DFT results

Q: What does MACE-MPA-0 (machine-learned potential) give for Sn₂PbSi [P2₁/m] (remark: without LO-TO splitting)?
A: The maximum zone-center phonon frequency (no LO-TO splitting) is 265 cm-1.

Q: What does SevenNet-l3i5 (machine-learned potential) give for Sc₂InN₃ [Immm]?
A: The configurational energy relative to the ordered C2/m structure containing 44% unlike pairs is 14.42 meV/atom.

Task: estimate the LDA (VWN) result for BiSbSeTe2 [C2/m] (remark: doubtful: the gap is so narrow that the bands may be crossed or inverted).
Answer: computed Eg 0.0 eV

Task: estimate the vdW-DF-cx result for CsAu₃O₂ [P-3m1] (-2.25% isotropic strain within the (10-10) plane) (remark: doubtful: it relaxed to a cell whose proportions differ from the given one's by over 8%).
Answer: average volume per atom 22 Å3/atom